Calculated properties

Q: What does r2SCAN+rVV10 give for Ag_3 cluster on monolayer MoS2 (lowest-energy flat-lying configuration)?
A: The shortest Ag-Ag distance within the cluster is 2.62 Å, the shortest distance to a surface S atom is 2.58 Å, the net Bader charge on the cluster is 0.53 e, the net Hirshfeld spin moment on the cluster is 0.3 μB and the adhesion energy against the free cluster frozen in this shape (positive if bound) is 1.65 eV.

Q: What does r2SCAN+rVV10 give for the Ag_5 cluster on α-Al2O3(0001) hydroxylated with 15.3 bridging OH per nm² (lowest in energy among the heaped or upright isomers)?
A: The shortest Ag-Ag distance within the cluster is 2.66 Å, the shortest distance to a surface O atom is 2.31 Å, the net Bader charge on the cluster is 0.02 e, the net Hirshfeld spin moment on the cluster is 0.8 μB and the adhesion energy against the free cluster frozen in this shape (positive if bound) is 1.98 eV.

Q: What does r2SCAN+rVV10 give for Ag5 cluster on W(110) (lowest in energy among the heaped or upright isomers)?
A: The shortest Ag-Ag distance within the cluster is 2.67 Å, the shortest distance to a surface W atom is 2.71 Å, the net Bader charge on the cluster is -0.77 e, the net Hirshfeld spin moment on the cluster is 0.0 μB and the adhesion energy against the free cluster frozen in this shape (positive if bound) is 9.37 eV.

Task: estimate the r2SCAN+rVV10 result for a 4-atom Ag cluster on 4H-SiC(0001), with one H on each top Si atom (lowest heaped or upright form).
Answer: shortest Ag-Ag distance within the cluster 2.60 Å, shortest distance to a surface H atom 1.94 Å, net Bader charge on the cluster -0.01 e, net Hirshfeld spin moment on the cluster 0.0 μB and adhesion energy against the free cluster frozen in this shape (positive if bound) 0.97 eV

Task: estimate the r2SCAN+rVV10 result for Ag_5 on Ru(0001)-(2×2)-O (0.25 ML, hcp sites) (lowest-energy flat-lying configuration) (remark: the slab's magnetism may be an artefact).
Answer: shortest Ag-Ag distance within the cluster 2.75 Å, shortest distance to a surface Ru atom 2.77 Å, net Bader charge on the cluster 0.40 e, net Hirshfeld spin moment on the cluster 0.0 μB and adhesion energy against the free cluster frozen in this shape (positive if bound) 7.62 eV

Q: What does r2SCAN+rVV10 give for a 3-atom Ag cluster on bare GaN(10-10) (lowest flat-lying form)?
A: The shortest Ag-Ag distance within the cluster is 2.68 Å, the shortest distance to a surface N atom is 2.27 Å, the net Bader charge on the cluster is 0.30 e, the net Hirshfeld spin moment on the cluster is 0.5 μB and the adhesion energy against the free cluster frozen in this shape (positive if bound) is 3.97 eV.

Task: estimate the r2SCAN+rVV10 result for the Ag_n cluster (n = 5) on a clean wurtzite ZnO(10-10) slab (lowest-energy flat-lying configuration).
Answer: shortest Ag-Ag distance within the cluster 2.70 Å, shortest distance to a surface O atom 2.28 Å, net Bader charge on the cluster 0.76 e, net Hirshfeld spin moment on the cluster 0.0 μB and adhesion energy against the free cluster frozen in this shape (positive if bound) 4.50 eV